DFT results

gamma-InSe (R3m), +3.38% shear strain between [1-100] and [11-20] by DD-RSH-CAM => calculated energy gap 1.49 eV; vs observed: unstrained InSe (rhombohedral, R3m): band gap = 1.32 eV (indirect)